Computed values

Compound & Space group & System & Theory & Remark & Electron affinity [eV] \\
\hline
Ga3AlO6 & R-3 & (01-12) surface, ending in 2 O over 2 Ga, from the bulk band edges & HSE06 & - & 3.86 \\
BaTiV$_{2}$O$_{8}$ & No. 164 & (0001) surface plane, terminated by a half layer of Ba over O, from the bulk band edges & HSE06 & - & 2.58 \\
AgCuIn$_{2}$Se$_{4}$ & No. 82 & (101) surface plane, terminated by Ag over Se, from the bulk band edges & HSE06 & - & 4.85 \\
SrCaSn$_{2}$O$_{6}$ & No. 31 & (110) surface plane, terminated by Sr (out of SrO) over O, O (out of SrO) and O, from the bulk band edges & r2SCAN & - & 3.60 \\
monoclinic lithium hexafluorotitanate(III) & - & (310) surface plane, terminated by Li over Li$_{2}$F$_{3}$, 3 F, Li and LiF$_{2}$, from the bulk band edges & HSE06 & - & 2.08 \\
Sc$_{6}$IrO$_{12}$ & No. 148 & (11$\bar{2}$0) surface plane, terminated by Sc over O, from the bulk band edges & r2SCAN & - & 3.82 \\
Ba$_{2}$P$_{2}$O$_{7}$ (dibarium diphosphate) & No. 62 & (011) surface plane, terminated by a half layer of Ba over O, from the bulk band edges & r2SCAN & - & -0.71 \\
CaGa$_{2}$O$_{4}$ (monocalcium gallate) & No. 14 & (100) surface plane, terminated by a half layer of Ca over O, from the bulk band edges & HSE06 & - & 2.13 \\
SnI2 & C2/m & (001) surface, ending in I over Sn, from the bulk band edges & HSE06 & - & 3.65 \\
AgGaTeS & Cc & (221) surface, ending in AgGa2Te2S over S, from the bulk band edges & HSE06 & - & 4.23 \\
Nd$_{3}$RuO$_{7}$ & No. 38 & (100) surface plane, terminated by 2 O over NdRu, from the bulk band edges & r2SCAN & 4f levels left out & 4.25 \\
Sr$_{3}$Sn$_{2}$O$_{7}$ & No. 139 & (001) surface plane, terminated by O over Sr, from the bulk band edges & HSE06 & - & 1.54 \\
Cu$_{2}$ZnGeTeS$_{3}$ & No. 8 & (20$\bar{1}$) surface plane, terminated by Ge over 2 S, from the bulk band edges & r2SCAN & - & 4.87 \\
La$_{3}$WO$_{7}$ & No. 11 & (12$\bar{1}$) surface plane, terminated by O over O and O, from the bulk band edges & HSE06 & - & 2.36 \\
MgHg$_{2}$Te$_{3}$ & No. 9 & (010) surface plane, terminated by MgHgTe$_{2}$ over Hg$_{2}$Te$_{2}$, from the bulk band edges & r2SCAN+rVV10 & - & 4.65 \\
MgGaMoO4 & Imma & (110) surface, ending in half a plane of Ga over MgMoO4, from the bulk band edges & r2SCAN+U & - & 2.73 \\